Simulation summary

low-barium disilicate by an estimate of Ce³⁺'s light (r2SCAN+U ΔSCF and a learned potential's force constants, scaled to measurement) → estimated Ce³⁺ 5d→4f emission energy 3.89 eV